Calculated properties

KIrF6 (space group R-3)
functional: DFT (r2SCAN)
remark: In frozen waves, with the same functional and other k-points, the mode nearest to the one at 496 cm⁻¹ lies at 606, so that frequency is doubtful
pressure shift rate of the highest-frequency vibrational mode: 4.3 cm-1/GPa
−∂ln ν/∂ln V for the topmost phonon mode: 0.13
minimum mode Grüneisen parameter for frequencies at or above 50 cm-1: 0.09
volumetric elastic modulus: 20 GPa

Al4 O12 Sb2 Sr1 (space group I4/m)
functional: DFT (r2SCAN)
pressure shift rate of the highest-frequency vibrational mode: 6.5 cm-1/GPa
−∂ln ν/∂ln V for the topmost phonon mode: 1.20
minimum mode Grüneisen parameter for frequencies at or above 50 cm-1: -0.7
volumetric elastic modulus: 156 GPa

N8 Si5 Sr2 (space group Pmn2₁)
functional: DFT (r2SCAN)
pressure shift rate of the highest-frequency vibrational mode: 5.8 cm-1/GPa
−∂ln ν/∂ln V for the topmost phonon mode: 0.84
minimum mode Grüneisen parameter for frequencies at or above 50 cm-1: -0.17
volumetric elastic modulus: 169 GPa

triclinic zinc molybdate
functional: DFT (r2SCAN)
pressure shift rate of the highest-frequency vibrational mode: 4.8 cm-1/GPa
−∂ln ν/∂ln V for the topmost phonon mode: 0.33
minimum mode Grüneisen parameter for frequencies at or above 50 cm-1: -1.5
volumetric elastic modulus: 70 GPa